We ran r²SCAN on GaFeIr2 in Fm-3m and found that its average volume of iridium atoms by Bader partitioning is 17.8 Å^3, its average volume of iron atoms by Bader partitioning is 9.2 Å^3 and its average volume of gallium atoms by Bader partitioning is 9.9 Å^3.
We ran r2SCAN+rVV10 shifted to the HSE06 gap on BiCaS2F in P4/nmm and found that its calculated absorption onset relative to the band gap is 0.00 eV, its direct absorption edge (α = 10 μm⁻¹) is 1.67 eV and its photovoltaic efficiency limit of a 0.5 μm film from direct optical transitions is 33.0 %.
We ran r²SCAN on CuCe3GeS7 in P6_3 and found that its E_f is -1.73 eV atom⁻¹.
When La3Zn2Ge in P-3m1 is calculated with r²SCAN, the hyperbolic spectral bandwidth Δ(ħω) is 0.00 eV and the mean imaginary dielectric constant ε₂ due to interband transitions at wavelengths of 800 to 2500 nm is 33.
When InIr2NiB in P4/mmm is calculated with r²SCAN, the worst-axis ρ0λ is 49.7 ×10⁻¹⁶ Ω m².
We ran r2SCAN+U on Cu2AgSrF8 in I-4 and found that its μ_0M_s is 0.072 T.
When Al2Ga3La2 in Cmcm is calculated with r²SCAN, the worst-axis ρ0λ is 37.4 ×10⁻¹⁶ Ω m².
We ran r2SCAN+U on YbPuO4 in R-3m and found that its magnetization M is 0.33 Bohr magnetons per atom.